## Sb2SSeTe in R3m, +1.5% (0001) biaxial strain, out-of-plane dimension fixed
PBE0@PBE results
calculated smallest direct gap: 1.129 eV